First-principles data

Q: What does r²SCAN on r²SCAN+rVV10 geometries give for a surface Pt atom (bonded to 9 Pt, and to N of the adsorbate; 0.2 Å above the adsorbate-free surface's top heavy atom) beside intact adsorbed SiMe3(NMe2) on uncovered (111) face of platinum (adsorbed at a surface density of 0.94 × 10¹⁴ per cm²)?
A: The Pt Bader charge (ground state) is 0.10 e and the Bader charge of Pt with the core hole (hole charge included) is 0.12 e.